Calculated properties

When Bi_Te (site 2 of 4) in Ge₇SSe₂Te₄ (space group Cm, no. 8) (1 out of 12) is calculated with HSE (remark: doubtful: it includes the strain energy of another functional's geometry), the substitution energy E_sub is 1.2 eV.
When neutral Oᵢ in OZr₄ (space group R3̄, no. 148) (30-atom supercell, Zr-rich conditions) is calculated with r²SCAN, the E_f is 0.4 eV.
We ran HSE on Al₂BaPt(112̄0) (space group R3m, no. 160) (4.4 Å slab) and found that its theoretical band gap E_g is 0.0 eV.
We ran GGA-PBEsol on Fe4Co3 (space group R-3m) and found that its total magnetic moment per atom is 2.2 μB/atom.
When MgPtIn4 (space group I4/mcm) is calculated with GGA-PBEsol, the formation energy per atom is -0.3 eV atom⁻¹.
We ran r2SCAN+D3(BJ) on Cd₂Mg₂S₃Te(112̄0) (space group P3m1, no. 156) (8.4 Å slab) and found that its ionization potential (IP) is 5.8 eV.
We ran HSE on Br₄HgInPbTl (space group Cm, no. 8) (remark: doubtful: it includes the strain energy of another functional's geometry) and found that its energy of mixing ΔE_mix (reference states: HgTl₂PbBr₄ and HgIn₂PbBr₄, both in space group C2/m) is 0.222 meV atom⁻¹.
When the (110) surface of Y3ScAg2 (space group P4/mmm) (5.0 Å film) is calculated with HSE03, the WF is 3.0 eV.
We ran HSE on the (110) surface of Ti3Cu2 (space group I4/mmm) (8.7 Å film) and found that its N(E) within ~0.2 eV of E_F is 0.654 states/eV per atom.
We ran OFR2 on Al₃AsSb₂ (space group Cmcm, no. 63) and found that its formation energy per atom is -0.1 eV atom⁻¹.
When CuHfInS₂Se (space group P2₁/m, no. 11) is calculated with GGA-PBEsol, the atomic volume is 22 Å^3/atom.
We ran r2SCAN0 on neutral Sc_Bi (3-fold site) in Ba₃Bi₄Sc₂ (space group C2/m, no. 12) (27-atom supercell) and found that its theoretical largest energy gap near the Fermi level is 1.632 eV, its theoretical gap between the highest occupied and lowest unoccupied levels is 1.632 eV, its total spin magnetic moment of the cell is 4 Bohr magnetons and its max. atomic spin moment m_s is 0.818 Bohr magnetons.
We ran BEEF-vdW on Au₂Ga₂LaZn(101̄0) (space group P3̄m1, no. 164) (11.4 Å slab) (remark: doubtful: it includes the strain energy of another functional's geometry) and found that its surface energy is 0.9 J/m2.
When In₂PtSc (space group Cmcm, no. 63) is calculated with PET-MAD-S 1.6 (machine-learned potential), the bulk modulus B_0 is 92 GPa.
When NiRhAgCu3 (space group I4/mmm) is calculated with GGA-PBEsol, the formation energy per atom is 0.1 eV atom⁻¹.
We ran GGA-PBEsol on As₃In₄P(010) (space group Cm, no. 8) (10.7 Å slab) and found that its E_vac − E_CBM is 4.2 eV.
We ran vdW-DF3-opt2 on the (100) surface plane of GaSb (gallium antimonide) (space group I4̄m2, no. 119) (13.6 Å slab) and found that its N(E) within ~0.2 eV of E_F is 0.463 states/eV per atom.
We ran r²SCAN on Ge substituting for Al in AlVO4 (space group P2/c) (1 in 4) and found that its substitution energy E_sub is 3.9 eV.
We ran GGA-PBEsol on Fe_Mn in a sheet of CoMn₂O₆ (25% Fe substitution) (remark: not the ground state; doubtful: the cells may be in different spin or electronic states, so their differences needn't come from the stated change) and found that its N(E) within ~0.4 eV of E_F is 0.545 states/eV per atom, its electron spin polarization in an energy window around E_F is 3.62 % and its total spin magnetic moment of the cell is 10.51 Bohr magnetons.
We ran r²SCAN on In_Mg in Cd₃MgS₄ (space group P3m1, no. 156) (1 out of 4) (remark: doubtful) and found that its substitution energy E_sub is 2.9 eV.
When BCFe₃Ho (space group P6₃/mmc, no. 194) is calculated with mBEEF, the total magnetic moment per atom is 1.2 μB/atom.
We ran OFR2 on Ag_Sb in As₂Hf₄PSb (space group P6̄m2, no. 187) (1 out of 4) (remark: doubtful: it includes the strain energy of another functional's geometry) and found that its substitution energy E_sub is 2.1 eV.
When Ge_O in rhombohedral cadmium metastannate (1 out of 24) is calculated with HSE, the substitution energy E_sub is 6.4 eV.
When GeSi₃(110) (space group I4̄2d, no. 122) (H-capped slab of thickness 7.8 Å) is calculated with HSE, the ionization potential (IP) is 5.0 eV.
We ran r2SCAN+SOC on Ba₂Bi₂Sn (space group P4/mbm, no. 127) (remark: doubtful) and found that its N(E) within ~0.2 eV of E_F is 0.445 states/eV per atom.
When the (110) surface of PdAuSn (space group I4mm) (10.0 Å film) is calculated with r²SCAN, the N(E) within ~0.2 eV of E_F is 0.266 states/eV per atom.
When the (112̄0) surface plane of Sr₂NH (strontium nitride hydride) (space group R3̄m, no. 166) (13.2 Å slab) is calculated with MVS, the E_vac − E_CBM is 0.9 eV.
When a (0001) film of Ca₃Mg₄Y₂ (film thickness ~10 Å, plane indexed on the ordered lattice, Na replacing the outermost Ca atoms) is calculated with r²SCAN, the WF is 2.7 eV.
When Cu₅Ni(112̄0) (space group P3̄m1, no. 164) (3.8 Å slab) is calculated with HSE, the electron spin polarization in an energy window around E_F is -6.28 % and the max. atomic spin moment m_s is 0.897 Bohr magnetons.
When HfZr3Ti4N8 (space group R3m) is calculated with PET-OMAD-S (machine-learned potential), the formation energy per atom is -1.9 eV atom⁻¹.
We ran PET-MAD-S 1.6 (machine-learned potential) on a neutral Ta vacancy (site 1 of 2) in ZrTa3C4 (space group I4/mmm) (40-atom cell, from the pure elements) and found that its E_f is 4.9 eV.
We ran GGA-PBEsol on a (110) film of C₅Nb₄V (around 9 Å thick, {321} surface in the parent cubic setting) and found that its cell length a is 5.383 Å, its lattice constant b is 6.949 Å, its average nearest-neighbor distance is 2.061 Å and its out-of-plane distance between the outermost atoms is 7.907 Å.